Calculated properties

## 3R-MoS2 (space group R3m), B on Mo's site
DFT-HSE06 results
closest boron–sulfur distance, charge state 0: 1.90 angstrom
Δr(B) from the lattice site, q = 0: 0.97 angstrom
closest boron–sulfur distance, charge state -1: 1.90 angstrom
Δr(B) from the lattice site, q = -1: 0.93 angstrom
closest boron–sulfur distance, charge state -2: 1.89 angstrom
Δr(B) from the lattice site, q = -2: 0.87 angstrom